First-principles data

We ran DFT (r2SCAN) on CdAg2VS4 (#82) and found that its lowest optical phonon at the zone centre (negative if imaginary) is 35.18 cm⁻¹.

We ran WC on TiAuGa (#216) (lattice parameters set to HfAuGa values) and found that its lowest optical phonon at the zone centre (negative if imaginary) is 149.9 cm⁻¹.